Calculated properties

* ordered Ge0.75Sn0.25Se0.25Te0.75 [R3m, no. 160]: PBEsol V/N 26.2 Å^3/atom
* IrPtSi2 [Pmc21]: r2SCAN V/N 14.6 Å^3/atom
* C4H21NO6 [P21/m], at 2 GPa: HSE06+D3(BJ) calculated band gap 6.43 eV
* FeCo2Rh [Pmm2]: PET-OMat-S (machine-learned potential) (remark: not the ground state) formation energy per atom 0.04 eV/atom
* Nd2CoO4 [I4/mmm]: PBEsol+SOC (remark: doubtful) DOS near E_F (about ±0.2 eV) 1.830 states/eV per atom, highest spin magnetic moment among all atomic sites 2.678 μ_B, maximum absolute m_orb over all atomic sites 2.157 μ_B
* Ta-Ir-Al compound Ta2IrAl3 [P6_3/mmc, no. 194]: r2SCAN-L DOS near E_F (about ±0.4 eV) 0.526 states/eV per atom
* AuCd-type MoPt: LDA DOS near E_F (about ±0.2 eV) 0.759 states/eV per atom, mean Fermi velocity ⟨v_F⟩ 3.663 10⁵ m/s
* MoPtGe [Pnma]: PET-OMat-S (machine-learned potential) (remark: without LO-TO splitting) highest phonon wavenumber at q = 0 (without LO–TO splitting) 256 cm-1